r²SCAN run on BrHg (I4/mmm, #139), [100] axis strained uniaxially by +0.8% (remark: doubtful) finished: mh* (harmonic average over directions) = 0.718 m₀